{"compound": "Y2Ru3Cu", "space_group": "R-3m", "system": "+3.6% biaxial strain in the (0001) plane, other dimensions held", "method": "DFT (PBEsol)", "density of states N(E) averaged over approximately E_F ± 0.2 eV [states/eV per atom]": 1.188, "energy relative to the unstrained structure [meV/atom]": 50.45, "mean in-plane stress (negative in compression) [GPa]": 12.15}
{"compound": "V2Mn3CoSi2", "space_group": "#160", "method": "r2SCAN+rVV10", "remark": "doubtful: the average over energy may be far from the value at the Fermi level itself, and can even change the other way", "density of states N(E) averaged over approximately E_F ± 0.2 eV [states/eV per atom]": 0.166}
{"compound": "Ru2As3N", "space_group": "#6", "method": "r2SCAN meta-GGA", "density of states N(E) averaged over approximately E_F ± 0.2 eV [states/eV per atom]": 0.156}
{"compound": "La4Zn2Al", "space_group": "#166", "method": "AM05", "density of states N(E) averaged over approximately E_F ± 0.2 eV [states/eV per atom]": 1.091}
{"compound": "Sc3RuIr2Al3", "space_group": "#189", "system": "under uniaxial strain of -1.2% in the [0001] direction", "method": "vdW-DF3-opt1", "remark": "doubtful", "density of states N(E) averaged over approximately E_F ± 0.2 eV [states/eV per atom]": 0.773}
{"compound": "VZnGa", "space_group": "P63/mmc", "system": "at 1.5 GPa", "method": "OFR2", "density of states N(E) averaged over approximately E_F ± 0.2 eV [states/eV per atom]": 0.616, "spin polarization around the Fermi energy [%]": 33.53, "largest local magnetic moment (spin contribution) [μB]": 1.137}
{"compound": "Y3RhAgPdGa3", "space_group": "P-6", "system": "+0.75% uniaxial strain along [11-20]", "method": "HSE06 hybrid DFT", "density of states N(E) averaged over approximately E_F ± 0.2 eV [states/eV per atom]": 0.631, "energy relative to the unstrained structure [meV/atom]": 0.104, "σ (uniaxial, tension positive) [GPa]": 0.489}
{"compound": "MoTiTe4", "space_group": "P2/m", "system": "on the lattice of HfTiTe4", "method": "r2SCAN+rVV10", "density of states N(E) averaged over approximately E_F ± 0.2 eV [states/eV per atom]": 0.357, "spin polarization around the Fermi energy [%]": 57.42, "largest local magnetic moment (spin contribution) [μB]": 2.017}
{"compound": "Fe6BGe2", "space_group": "#189", "method": "DFT (PBEsol)", "density of states N(E) averaged over approximately E_F ± 0.2 eV [states/eV per atom]": 0.550, "spin polarization around the Fermi energy [%]": -36.23, "VRH shear modulus G [GPa]": 88.83, "Hill-averaged Young's modulus [GPa]": 232.0, "elastic tensor component C11 [GPa]": 318.1, "elastic tensor component C12 [GPa]": 169.2}
{"compound": "TiRu2Ni", "space_group": "P4/mmm", "method": "BEEF-vdW", "density of states N(E) averaged over approximately E_F ± 0.2 eV [states/eV per atom]": 1.034, "average electron speed at the Fermi level [10⁵ m/s]": 3.777, "VRH shear modulus G [GPa]": 99.45, "Hill-averaged Young's modulus [GPa]": 259.5, "elastic tensor component C11 [GPa]": 320.5, "elastic tensor component C12 [GPa]": 161.2}
{"compound": "HfFe6Ir", "space_group": "#123", "system": "same cell size and shape as VFe6Ir", "method": "DFT (PBEsol)", "density of states N(E) averaged over approximately E_F ± 0.2 eV [states/eV per atom]": 0.794, "spin polarization around the Fermi energy [%]": -2.85, "largest local magnetic moment (spin contribution) [μB]": 2.453, "m_L (most magnetic element) [μB]": 0.069}
{"compound": "Cd3PbS3Se", "space_group": "#123", "system": "same cell size and shape as Cd3HgS3Se", "method": "vdW-DF2", "density of states N(E) averaged over approximately E_F ± 0.2 eV [states/eV per atom]": 0.139}
{"compound": "Cu2In3Sn", "space_group": "#65", "method": "HSE06 hybrid DFT", "density of states N(E) averaged over approximately E_F ± 0.2 eV [states/eV per atom]": 0.371}
{"compound": "CuAg2Sn4", "space_group": "#12", "method": "DFT (PBEsol)", "density of states N(E) averaged over approximately E_F ± 0.2 eV [states/eV per atom]": 0.349}
{"compound": "CrMnPd6", "space_group": "#123", "method": "TPSS", "density of states N(E) averaged over approximately E_F ± 0.2 eV [states/eV per atom]": 1.172, "spin polarization around the Fermi energy [%]": 22.25, "largest local magnetic moment (spin contribution) [μB]": 3.916}
{"compound": "B19 TiPt", "system": "-1% isotropic strain within the (100) plane", "method": "r2SCAN meta-GGA", "density of states N(E) averaged over approximately E_F ± 0.2 eV [states/eV per atom]": 0.847, "average electron speed at the Fermi level [10⁵ m/s]": 3.793, "energy relative to the unstrained structure [meV/atom]": 3.910, "mean in-plane stress (negative in compression) [GPa]": -3.790}